First-principles data

| compound | space group | method | bulk modulus K [GPa] |
|---|---|---|---|
| In2Ga2P2SbAs | #8 | PET-MAD-S 1.6 (machine-learned potential) | 60 |